First-principles data

optB88-vdW//rev-vdW-DF2 predicts that SiBr2Cl2/MoSi2(10-11) (hexagonal phase, Si termination) (remark: the same calculation in rev-vdW-DF2 missed its lab check on binding energies) has an adsorption free energy in the harmonic approximation at 200 °C and 10 Pa of 0.68 eV, an adsorption free energy in the harmonic approximation at 300 °C and 10 Pa of 0.94 eV and an adsorption free energy in the harmonic approximation at 400 °C and 10 Pa of 1.19 eV. r2SCAN+rVV10//rev-vdW-DF2 gives BH2N(CH3)2 on the (110) surface of molybdenum (remark: the same calculation in rev-vdW-DF2 missed its lab check on binding energies) an adsorption free energy in the harmonic approximation at 200 °C and 10 Pa of -1.44 eV, an adsorption free energy in the harmonic approximation at 300 °C and 10 Pa of -1.15 eV and an adsorption free energy in the harmonic approximation at 400 °C and 10 Pa of -0.87 eV. rev-vdW-DF2 gives tmeda adsorbed on Ni/Si-terminated NiSi(010) (axes b < a < c) (tmeda: tetramethylethylenediamine) (remark: this method missed its lab check on binding energies) an adsorption free energy in the harmonic approximation at 200 °C and 10 Pa of 0.02 eV, an adsorption free energy in the harmonic approximation at 300 °C and 10 Pa of 0.33 eV and an adsorption free energy in the harmonic approximation at 400 °C and 10 Pa of 0.63 eV. optB88-vdW//rev-vdW-DF2 gives Al(N(CH3)2)2Cp adsorbed on Al-terminated Al3Ta(110) (remark: the same calculation in rev-vdW-DF2 missed its lab check on binding energies) an adsorption free energy in the harmonic approximation at 200 °C and 10 Pa of -1.36 eV, an adsorption free energy in the harmonic approximation at 300 °C and 10 Pa of -1.01 eV and an adsorption free energy in the harmonic approximation at 400 °C and 10 Pa of -0.67 eV. optB88-vdW//rev-vdW-DF2 gives AlH3(N(CH3)3) adsorbed at the Al/Rh-terminated (110) face of RhAl (remark: the same calculation in rev-vdW-DF2 missed its lab check on binding energies) an adsorption free energy in the harmonic approximation at 200 °C and 10 Pa of -1.72 eV, an adsorption free energy in the harmonic approximation at 300 °C and 10 Pa of -1.46 eV and an adsorption free energy in the harmonic approximation at 400 °C and 10 Pa of -1.20 eV. r2SCAN+rVV10//rev-vdW-DF2 gives SiH3N(C(CH3)(NCH(CH3)2))(CH(CH3)2) on a CoSi2(110) surface with Co and Si atoms in its terminating layer (remark: the same calculation in rev-vdW-DF2 missed its lab check on binding energies; some starts fell apart, so it may be short-lived) an adsorption free energy in the harmonic approximation at 200 °C and 10 Pa of 0.59 eV, an adsorption free energy in the harmonic approximation at 300 °C and 10 Pa of 0.88 eV and an adsorption free energy in the harmonic approximation at 400 °C and 10 Pa of 1.16 eV. r2SCAN+rVV10//rev-vdW-DF2 gives CH3NH2* on mixed Ru/Si-terminated RuSi(110) (CsCl structure) (remark: the same calculation in rev-vdW-DF2 missed its lab check on binding energies) an adsorption free energy in the harmonic approximation at 200 °C and 10 Pa of -0.01 eV, an adsorption free energy in the harmonic approximation at 300 °C and 10 Pa of 0.24 eV and an adsorption free energy in the harmonic approximation at 400 °C and 10 Pa of 0.48 eV. RPBE//rev-vdW-DF2 predicts that TiI3 adsorbed on Al-terminated Al3Ti(110) (remark: the same calculation in rev-vdW-DF2 missed its lab check on binding energies) has an adsorption free energy in the harmonic approximation at 200 °C and 10 Pa of -0.36 eV, an adsorption free energy in the harmonic approximation at 300 °C and 10 Pa of -0.07 eV and an adsorption free energy in the harmonic approximation at 400 °C and 10 Pa of 0.20 eV. RPBE//rev-vdW-DF2 predicts that Al(CH2CHCH2)(C2H5)2(ads) on CoAl(110) with Al/Co termination (remark: the same calculation in rev-vdW-DF2 missed its lab check on binding energies; a bond is so stretched that an adsorbate may be little more than its pieces) has an adsorption free energy in the harmonic approximation at 200 °C and 10 Pa of 0.19 eV, an adsorption free energy in the harmonic approximation at 300 °C and 10 Pa of 0.47 eV and an adsorption free energy in the harmonic approximation at 400 °C and 10 Pa of 0.76 eV. RPBE//rev-vdW-DF2 gives cyclo[CH2CH2CH2CH2CH2CH2CHCH] adsorbed on Rh(211) (remark: the same calculation in rev-vdW-DF2 missed its lab check on binding energies) an adsorption free energy in the harmonic approximation at 200 °C and 10 Pa of 0.55 eV, an adsorption free energy in the harmonic approximation at 300 °C and 10 Pa of 0.83 eV and an adsorption free energy in the harmonic approximation at 400 °C and 10 Pa of 1.11 eV. rev-vdW-DF2 predicts that Al(N(CH3)2)I2 adsorbed on Al-terminated θ-CuAl2(001) (remark: this method missed its lab check on binding energies) has an adsorption free energy in the harmonic approximation at 200 °C and 10 Pa of -0.92 eV, an adsorption free energy in the harmonic approximation at 300 °C and 10 Pa of -0.62 eV and an adsorption free energy in the harmonic approximation at 400 °C and 10 Pa of -0.33 eV. RPBE//rev-vdW-DF2 gives CH2CCH2 on the (111) surface of platinum (remark: the same calculation in rev-vdW-DF2 missed its lab check on binding energies) an adsorption free energy in the harmonic approximation at 200 °C and 10 Pa of 0.08 eV, an adsorption free energy in the harmonic approximation at 300 °C and 10 Pa of 0.36 eV and an adsorption free energy in the harmonic approximation at 400 °C and 10 Pa of 0.63 eV.